NaAc3S4 (space group Pm-3m) by DFT-HSE06 -> calculated Eg 0.00 eV
NdTeF (space group P4/nmm) by DFT-r2SCAN (remark: 4f levels left out) -> calculated Eg 0.86 eV